With DFT-r2SCAN, we obtain for K2O4ScY in P2/c a total magnetic moment per atom of 0.00 μB/atom. With DFT-PBEsol, we obtain for CaMgSn2 in P4/mmm a total magnetic moment per atom of 0.00 μB/atom. Calculations on Bi6WO12 in R-3 with DFT-r2SCAN yield a total magnetic moment per atom of 0.00 μB/atom. Calculations on BrNbSe in R3m with r2SCAN+D4 (remark: the magnetic order is undecided) yield a total magnetic moment per atom of 0.17 μB/atom. Calculations on C4Th in P-3m1 with DFT-r2SCAN yield a total magnetic moment per atom of 0.00 μB/atom. With DFT-r2SCAN, we obtain for Mg4ScO4N in Pmmn a total magnetic moment per atom of 0.00 μB/atom. Calculations on Bi2F7Rb in Cmcm with DFT-r2SCAN yield a total magnetic moment per atom of 0.00 μB/atom. With DFT-r2SCAN, we obtain for Ca2Li6MgO6 in R-3 a total magnetic moment per atom of 0.00 μB/atom.